Simulation summary

When Ba3Au8Sn3 [C2/m] is calculated with DFT (r2SCAN), the worst-axis resistivity scaling figure of merit ρ_0 × λ is 29.1 ×10⁻¹⁶ Ω m².
We ran DFT (r2SCAN) on Mg3Al [P63/mmc, #194] and found that its worst-axis resistivity scaling figure of merit ρ_0 × λ is 10.1 ×10⁻¹⁶ Ω m².
When BaAg6Bi2 [P4/mmm] is calculated with r²SCAN+rVV10, the worst-axis resistivity scaling figure of merit ρ_0 × λ is 22.2 ×10⁻¹⁶ Ω m².
When CuAu4Si [P-1, #2] is calculated with DFT (r2SCAN), the worst-axis resistivity scaling figure of merit ρ_0 × λ is 23.2 ×10⁻¹⁶ Ω m².
When Nb4Rh [R-3m] is calculated with DFT (r2SCAN), the worst-axis resistivity scaling figure of merit ρ_0 × λ is 10.0 ×10⁻¹⁶ Ω m².
When Ba3Sc2NbO9 [P-3m1, #164] is calculated with DFT (r2SCAN), the worst-axis resistivity scaling figure of merit ρ_0 × λ is 191 ×10⁻¹⁶ Ω m² and the charge-current spin polarization P_j is -100 %.
When CoSi [C2/m] is calculated with DFT (r2SCAN), the worst-axis resistivity scaling figure of merit ρ_0 × λ is 50.4 ×10⁻¹⁶ Ω m².
When Zr3CoSi2 [Pnma, #62] is calculated with DFT (r2SCAN), the worst-axis resistivity scaling figure of merit ρ_0 × λ is 59.4 ×10⁻¹⁶ Ω m².
We ran DFT (r2SCAN) on WNi6Pt2 [P-1, #2] and found that its worst-axis resistivity scaling figure of merit ρ_0 × λ is 16.9 ×10⁻¹⁶ Ω m² and its charge-current spin polarization P_j is 20 %.
We ran DFT (r2SCAN) on ScPtGa4 [Cmcm, #63] and found that its worst-axis resistivity scaling figure of merit ρ_0 × λ is 28.9 ×10⁻¹⁶ Ω m².
When Ti4Ta2In [C2/m] is calculated with DFT (r2SCAN), the worst-axis resistivity scaling figure of merit ρ_0 × λ is 28.0 ×10⁻¹⁶ Ω m² and the charge-current spin polarization P_j is -15 %.
We ran DFT (r2SCAN) on YRh4In3 [P4/mmm, #123] and found that its worst-axis resistivity scaling figure of merit ρ_0 × λ is 30.1 ×10⁻¹⁶ Ω m².
We ran DFT (r2SCAN) on Rh3IrZn [C2/m, #12] and found that its worst-axis resistivity scaling figure of merit ρ_0 × λ is 20.8 ×10⁻¹⁶ Ω m² and its charge-current spin polarization P_j is 1 %.
When Mg3Cu2 [P4/mbm, #127] is calculated with DFT (r2SCAN), the worst-axis resistivity scaling figure of merit ρ_0 × λ is 14.5 ×10⁻¹⁶ Ω m².
We ran DFT (r2SCAN) on AlB2-type BaGa2 [P6/mmm] and found that its worst-axis resistivity scaling figure of merit ρ_0 × λ is 69.3 ×10⁻¹⁶ Ω m².
When Sr2AuIn3 [Fmmm, #69] is calculated with DFT (r2SCAN), the worst-axis resistivity scaling figure of merit ρ_0 × λ is 31.2 ×10⁻¹⁶ Ω m².